DFT results

HSE06 gives AuAlS2 [#67] a computed energy band gap of 3.1 eV. HSE06 predicts that C18H13Cl2N3OS [P-1] has a computed energy band gap of 3.6 eV. HSE06 gives Cr2ZrSe4 [#12] a computed energy band gap of 0.0 eV. HSE06 gives Gd3Sb5O12 [#217] a computed energy band gap of 4.2 eV.